Relaxed structures from a DFT study of the ligand transfer F* + BCl3 → Cl* + BFCl2, which hands Cl to a top Al atom (originally bonded to 3 O and 3 F; already with 1 Cl in place of as many F) on fluorinated α-Al2O3(0001), with 15.3 F per nm²

They can include metastable forms and reference structures, such as a clean host or a free molecule. Learned potentials proposed many of the starting structures, and made any amorphous part.

A slab (Al42BCl4F41O42), relaxed in r2SCAN+rVV10 with the first 28 atoms held:
130
Lattice="12.5758 0 0 -6.2879 10.891 0 0 0 22.5" pbc="T T F"
F 10.91 0.639 6
F 1.387 1.123 6
F 3.873 1.349 6
F 6.419 2.195 6
F 9.472 2.679 6
F -0.618 2.905 6
F 1.928 3.751 6
F 4.981 4.235 6
F 7.466 4.461 6
F -2.563 5.307 6
F 0.489 5.791 6
F 2.975 6.017 6
F 5.521 6.863 6
F -4.002 7.347 6
F -1.516 7.573 6
F 1.03 8.419 6
F 4.082 8.903 6
F 6.568 9.129 6
F -3.462 9.975 6
F -0.409 10.459 6
F 2.077 10.684 6
Al 5.391 1.038 6.824
Al 0.899 2.593 6.824
Al 8.984 4.149 6.824
Al 4.492 5.705 6.824
Al 0.001 7.261 6.824
Al -4.491 8.817 6.824
Al 3.594 10.373 6.824
Al 0.899 9.854 7.149
Al 2.695 0.518 7.156
Al 10.782 2.074 7.155
Al 6.288 3.632 7.151
Al 1.797 5.185 7.152
Al -2.694 6.744 7.154
Al 5.39 8.298 7.153
O 4.279 0.076 8.065
O 6.779 0.559 8.061
O 9.605 0.925 8.062
O -0.205 1.627 8.079
O 2.283 2.105 8.075
O 5.113 2.481 8.062
O 7.872 3.192 8.064
O 10.372 3.668 8.065
O 0.624 4.033 8.064
O 3.381 4.741 8.063
O 5.881 5.225 8.063
O 8.706 5.596 8.066
O -1.11 6.299 8.064
O 1.387 6.778 8.062
O 4.213 7.145 8.061
O 6.974 7.861 8.069
O -3.104 8.34 8.069
O -0.276 8.701 8.059
O 2.481 9.413 8.06
O 4.981 9.89 8.068
O -4.769 10.262 8.08
Al 8.086 1.56 8.875
Al 3.594 3.111 8.878
Al -0.894 4.665 8.879
Al 7.184 6.229 8.881
Al 2.693 7.779 8.875
Al -1.789 9.335 8.876
Al 6.282 10.884 8.901
Al 5.395 1.039 9.42
Al 0.903 2.58 9.441
Al 8.982 4.158 9.422
Al 4.488 5.708 9.42
Al -0.001 7.258 9.42
Al -4.491 8.828 9.44
Al 3.589 10.369 9.42
O 8.362 0.116 10.234
O 11.181 0.49 10.231
O 3.879 1.681 10.233
O 6.697 2.043 10.236
O 9.19 2.521 10.233
O -0.623 3.226 10.237
O 2.208 3.594 10.241
O 4.711 4.081 10.237
O 7.466 4.789 10.241
O -2.288 5.155 10.239
O 0.211 5.627 10.237
O 2.963 6.33 10.232
O 5.796 6.707 10.233
O -1.52 7.894 10.234
O 1.303 8.259 10.231
O 3.794 8.727 10.219
O -0.671 10.289 10.218
O 1.119 0.946 10.311
O 8.297 7.196 10.252
O 6.558 9.452 10.265
O -3.182 9.827 10.264
Al 10.762 2.089 11.146
Al 0.906 9.854 11.149
Al 2.737 0.54 11.182
Al 6.296 3.639 11.158
Al 1.791 5.185 11.158
Al -2.691 6.747 11.165
Al 5.364 8.289 11.156
Al 8.073 1.558 11.47
Al 3.611 3.138 11.47
Al -0.901 4.669 11.474
Al 7.183 6.233 11.478
Al 2.682 7.772 11.466
Al -1.773 9.338 11.469
Al 6.229 10.888 11.516
F 7.048 0.399 12.297
F 9.586 1.242 12.304
F -0.536 1.501 12.302
F 2.602 1.988 12.315
F 5.12 2.811 12.306
F 7.603 3.03 12.303
F -1.952 3.527 12.295
F 0.614 4.347 12.305
F 3.111 4.599 12.304
F 6.161 5.072 12.308
F 8.699 5.927 12.316
F -1.38 6.135 12.31
F 1.647 6.624 12.301
F 4.189 7.435 12.294
F 6.657 7.682 12.317
F -2.784 8.181 12.32
F -0.261 9.012 12.298
F 2.215 9.249 12.294
F 5.107 9.732 12.254
F -2.154 10.859 12.265
Cl -4.761 10.393 12.936
B 9.732 1.003 15.334
Cl 9.28 2.684 15.326
Cl 2.215 10.665 15.288
Cl 11.411 0.552 15.402
